NiIn₂ [I4/mmm, #139] was studied in DFT-r2SCAN, where its magnetic moment equals 0.00 Bohr magnetons per atom.
Within r2SCAN+rVV10, KMgCl3 [Pnma] is found to have an E_form of -2.28 eV atom⁻¹.
Ta₅W [C2/m, #12] was studied in DFT-r2SCAN, where its average formation energy E_f for a vacancy set equals 3.04 eV.
Ti on Nb's site in LiNb3O8 [P21/c] was studied in the study of a defect (r2SCAN, along one configuration coordinate), where its defect luminescence FWHM at 300 K equals 0.78 eV and its defect Huang-Rhys factor S equals 23.1.
Within DFT-PBEsol, ordered Hf₀.₂₅Ti₀.₇₅N [Cmmm, #65] is found to have a rigidity modulus of 190 GPa and an elastic modulus (E) of 469 GPa.
LiBiO3 [Pccn] (start: r²SCAN) was studied in GW (G0W0@r2SCAN), where its theoretical band gap equals 1.70 eV. In the lab, it shows an optical gap of 1.7 eV (diffuse reflectance).
a Sc₄BiSe₂(023) slab [Cmcm, #63] was studied in DFT-r2SCAN, where its vacuum work function equals 3.07 eV.
TbTi₂Ga₄ [I4/mmm, #139] was studied in revTPSS, where its average volume per atom equals 17.2 Å3/atom.